Crystal	Symmetry	Functional	K0 [GPa]
HfTi₂C₂N	P3m1	PET-OMat-S (machine-learned potential)	247
Te4AsP3S2	Cm	rVV10	22
Nb2V2CN3	P3m1	DFT-PBEsol	329
Cd₂OSe	I-42d	DFT-r2SCAN	75
RbScO₂	I-42d	SevenNet-0 (machine-learned potential)	45
AgCrTe2	R-3m	DFT-PBEsol	48
V₂Ru	P-3m1	DFT-PBEsol	254
AuAsS₄	P-1	rVV10	18
MgZr₂Pt	P4mm	DFT-PBEsol	99
ordered Ba₀.₅Ca₀.₅Au	P4/mmm	MACE-MPA-0 (machine-learned potential)	35
Ru₉Ir	P-6m2	DFT-HSE06	371
Rb₄NaAgLi₂Te₄	I-42m	DFT-PBEsol	20
Ni₅Al	P-62m	DFT-PBEsol	212
HfZn₂Ga₂	Cmcm	PET-OMat-S (machine-learned potential)	91
MgLa₆Sn	P4/mmm	PET-OMat-S (machine-learned potential)	32
Ti₂VGe₆	C222	PET-OMat-S (machine-learned potential)	119
InAu₂SbBi₂	Cm	MACE-MPA-0 (machine-learned potential)	53
Fr3CuAg2Sb2	C2/m	DFT-r2SCAN	17
ordered Sc₀.₄In₀.₄Ga₀.₂N	R3m	PET-OMat-S+D3(BJ) (machine-learned potential)	191
RbZnP	P6₃/mmc	PET-OMat-S (machine-learned potential)	35
Cd₄ZnHgS₆	Cm	DFT-PBEsol	64
CuPt2NiAl4	Pmmm	DFT-PBEsol	173
Hf₂Ti₂SnS₁₀	C2/m	PET-MAD-S 1.6+D3(BJ) (machine-learned potential)	39
Hf₂PtS₆	C2/m	MACE-MPA-0+D3(BJ) (machine-learned potential)	43